Within r²SCAN, the C54 TiSi2(001) / 6.8 N atoms per nm² / C54 TiSi2(001) junction (listed from the bottom up, close-packed rows parallel, with a the shortest axis and c the longest) (remark: an idealized interface) is found to have a mean Bader charge of the interlayer's N atoms of -2.19 e, a nearest-neighbour N–Si spacing (minimum) of 1.75 angstrom and a nearest-neighbour N–Ti spacing (minimum) of 2.01 angstrom. the CsCl-type NiAl(110) / about 10 Å of melt-quenched Ti3SiN4 / CsCl-type NiAl(110) junction (the lowest in energy of 3 small samples, listed from the bottom up, close-packed rows parallel) was studied in r²SCAN (remark: a learned potential made the glass), where its mean Bader charge of the interlayer's N atoms equals -1.82 e, its mean Bader charge of the interlayer's Si atoms equals 1.36 e and its mean Bader charge of the interlayer's Ti atoms equals 1.81 e. the Si-terminated fluorite CoSi2(111) / about 10 Å of melt-quenched TaN / Si-terminated fluorite CoSi2(111) junction (most stable of 3 small sampled cells, bottom-to-top order, close-packed rows aligned, the two electrodes aligned) was studied in r²SCAN (remark: a learned potential made the glass), where its mean Bader charge of the interlayer's N atoms equals -1.73 e and its mean Bader charge of the interlayer's Ta atoms equals 1.77 e. Within r²SCAN, the CoSi/N/CoSi stack ((001)-oriented B20 leads, 7.8 N atoms/nm²) (bottom layer named first, in-plane close-packed directions parallel) (remark: an idealized interface; a lower structure may exist) is found to have a mean Bader charge of the interlayer's N atoms of -2.09 e, a nearest-neighbour N–Si spacing (minimum) of 1.75 angstrom and a nearest-neighbour N–Co spacing (minimum) of 1.83 angstrom. the Cu-Cu contact between fcc (001) faces with interfacial N at 7 at/nm² (bottom layer named first, in-plane close-packed directions parallel) was studied in r²SCAN (remark: an idealized interface), where its mean Bader charge of the interlayer's N atoms equals -1.23 e and its nearest-neighbour N–Cu spacing (minimum) equals 1.96 angstrom. the fcc Rh(111) / melt-quenched TiN (≈ 10 Å) / fcc Rh(111) trilayer (lowest-energy of 3 small cells, bottom to top, close-packed rows parallel, twin-related leads) was studied in r²SCAN (remark: a learned potential made the glass; the film is partly ordered), where its mean Bader charge of the interlayer's N atoms equals -1.58 e and its mean Bader charge of the interlayer's Ti atoms equals 1.80 e.